{"compound": "Ti2Ru2NiAl", "space_group": "P3m1", "system": "neutral Ni-on-Al antisite, 36-atom cell", "method": "r2SCAN", "mean radial shift ⟨Δr⟩ of the defect's first neighbours (negative if inward) [angstrom]": -0.005, "maximum host-atom displacement [angstrom]": 0.088}
{"compound": "rhombohedral Al5InN4As2", "space_group": "#146", "system": "neutral As vacancy defect (VAs) (next to 3 Al and 1 In), 48-atom cell", "method": "r2SCAN", "mean radial shift ⟨Δr⟩ of the defect's first neighbours (negative if inward) [angstrom]": -0.196, "maximum host-atom displacement [angstrom]": 0.319}
{"compound": "rhombohedral MnPbAg2Cl6", "space_group": "#148", "system": "neutral Ag vacancy defect (VAg), 30-atom cell", "method": "r2SCAN", "mean radial shift ⟨Δr⟩ of the defect's first neighbours (negative if inward) [angstrom]": 0.074, "maximum host-atom displacement [angstrom]": 0.231}
{"compound": "trigonal CrW2S4Se2", "space_group": "#156", "system": "neutral S vacancy defect (VS) (site 3 of 4), 36-atom cell", "method": "r2SCAN+rVV10", "mean radial shift ⟨Δr⟩ of the defect's first neighbours (negative if inward) [angstrom]": -0.068, "maximum host-atom displacement [angstrom]": 0.208}
{"compound": "trigonal Pt3SnZrSe10", "space_group": "#156", "system": "neutral Se vacancy defect (VSe) (site 5 of 10), 45-atom cell", "method": "r2SCAN+D3(BJ)", "mean radial shift ⟨Δr⟩ of the defect's first neighbours (negative if inward) [angstrom]": 0.047, "maximum host-atom displacement [angstrom]": 0.567}
{"compound": "orthorhombic CoHfSr4O8", "space_group": "#65", "system": "neutral Sr vacancy defect (VSr) (site 2 of 2), 28-atom cell", "method": "r2SCAN", "mean radial shift ⟨Δr⟩ of the defect's first neighbours (negative if inward) [angstrom]": 0.119, "maximum host-atom displacement [angstrom]": 0.253}
{"compound": "tetragonal GaCuPt2", "space_group": "#139", "system": "neutral Cu-on-Pt antisite defect (CuPt), 32-atom cell", "method": "r2SCAN", "mean radial shift ⟨Δr⟩ of the defect's first neighbours (negative if inward) [angstrom]": -0.029, "maximum host-atom displacement [angstrom]": 0.070}
{"compound": "tetragonal cadmium silicon diarsenide (CdSiAs2)", "space_group": "#115", "system": "neutral Cd vacancy defect (VCd), 32-atom cell", "method": "r2SCAN", "mean radial shift ⟨Δr⟩ of the defect's first neighbours (negative if inward) [angstrom]": -0.298, "maximum host-atom displacement [angstrom]": 0.405}
{"compound": "cubic CrV6Ge", "space_group": "#200", "system": "neutral Cr vacancy defect (Va_Cr), 32-atom cell", "method": "r2SCAN", "mean radial shift ⟨Δr⟩ of the defect's first neighbours (negative if inward) [angstrom]": 0.032, "maximum host-atom displacement [angstrom]": 0.052}
{"compound": "monoclinic Cd3Pb3S4Se2", "space_group": "#8", "system": "neutral S-on-Se antisite defect (SSe) (next to 3 Cd and 1 Pb), 36-atom cell", "method": "r2SCAN", "mean radial shift ⟨Δr⟩ of the defect's first neighbours (negative if inward) [angstrom]": -0.084, "maximum host-atom displacement [angstrom]": 0.123}
{"compound": "Nb2TiSiC4", "space_group": "P3m1", "system": "neutral Nb vacancy (site 1 of 2), 32-atom cell", "method": "r2SCAN", "mean radial shift ⟨Δr⟩ of the defect's first neighbours (negative if inward) [angstrom]": 0.086, "maximum host-atom displacement [angstrom]": 0.221}
{"compound": "monoclinic Al3N2P", "space_group": "#8", "system": "neutral P vacancy defect (VP) (site 2 of 2), 36-atom cell", "method": "r2SCAN", "mean radial shift ⟨Δr⟩ of the defect's first neighbours (negative if inward) [angstrom]": -0.222, "maximum host-atom displacement [angstrom]": 0.357}
{"compound": "C15 ZrCo2", "space_group": "Fd-3m", "system": "neutral Co vacancy, 24-atom cell", "method": "r2SCAN", "mean radial shift ⟨Δr⟩ of the defect's first neighbours (negative if inward) [angstrom]": 0.004, "maximum host-atom displacement [angstrom]": 0.031}
{"compound": "Cd2HgZn3Se6", "space_group": "Cm", "system": "neutral Hg-on-Cd antisite (site 1 of 2), 36-atom cell", "method": "HSE06", "mean radial shift ⟨Δr⟩ of the defect's first neighbours (negative if inward) [angstrom]": 0.013, "maximum host-atom displacement [angstrom]": 0.019}
{"compound": "tetragonal In5PdCa", "space_group": "#123", "system": "neutral Pd vacancy defect (VPd), 28-atom cell", "method": "r2SCAN", "mean radial shift ⟨Δr⟩ of the defect's first neighbours (negative if inward) [angstrom]": -0.091, "maximum host-atom displacement [angstrom]": 0.091}
{"compound": "monoclinic Zn4Ag8Sc", "space_group": "#12", "system": "neutral Zn-on-Ag antisite defect (ZnAg) (14-fold site), 26-atom cell", "method": "r2SCAN", "mean radial shift ⟨Δr⟩ of the defect's first neighbours (negative if inward) [angstrom]": -0.019, "maximum host-atom displacement [angstrom]": 0.145}